Simulation summary

r2SCAN gives Ni₂ScLa in Amm2, no. 38 a real relative permittivity (n² − k²) at 633 nm of 2.9 and an imaginary relative permittivity (2nk) at 633 nm of 21.